{"compound": "Sc₄C₂SSe", "space_group": "P6̄m2, hexagonal", "system": "nitrogen dopant on a carbon site, 1 in 8", "method": "DFT-r2SCAN", "density of states within about 0.4 eV of the Fermi level [states/eV per atom]": 0.155}
{"compound": "Zr2NiS4", "space_group": "Cm", "system": "(010) surface, 7.3 Å film", "method": "DFT (LDA)", "remark": "doubtful: it includes the strain energy of another functional's geometry", "surface energy [J/m²]": 1.2}